## o-hafnium(IV) oxide (Pca2_1), titanium–vacancy complex (Ti_Hf–V_O), charge +1, spin 1/2, on the O site with 4 Hf at a mean 2.18 Å, about C1 symmetry, nucleus: Hf with 7 O at 2.09 to 2.24 Å, 3.69 Å from the atom with the most spin
r²SCAN on HSE06 geometries results
remark: hardly checked against measurements for such a metal; the electron may be partly the host's own; the isotropic part lacks core polarization
isotropic component of the ¹⁷⁷Hf hyperfine tensor: 10.2 MHz
dipolar ¹⁷⁷Hf hyperfine coupling constant T (A∥ = a_iso + 2T): 0.43 MHz